Computed values

Q: What does r2SCAN molecular dynamics give for one impact of a neutral 25 eV F atom on fluorine-terminated silicon (100) in the 2×1 reconstruction (one F at each end of every dimer) (θ<sub>i</sub> = 0°, b = 1.31 Å from Si at −2.5 Å and 0.63 Å from Si at −3.9 Å relative to the top, T<sub>slab</sub> = 0 K, depth positive below the host's top atom and negative above) (remark: one trajectory, not a mean)?
A: The E<sub>k</sub>(slab) after 0.6 fs is 0.00 eV, the E<sub>k</sub>(slab) after 4.5 fs is 0.00 eV, the E<sub>k</sub>(slab) after 8.4 fs is 0.01 eV, the E<sub>k</sub>(slab) after 12.4 fs is 0.02 eV, the E<sub>k</sub>(slab) after 16.3 fs is 0.04 eV and the E<sub>k</sub>(slab) after 20.1 fs is 0.10 eV.